Simulation summary

β-BeO, uniaxial strain ∥ [001]: -1% by Tersoff (force field) -> strain energy 1.175 meV/atom, axial stress under uniaxial loading (tensile positive) -4.732 GPa
half-Heusler ScPdBi by LDA -> calculated direct gap E<sub>g</sub>,dir 0.622 eV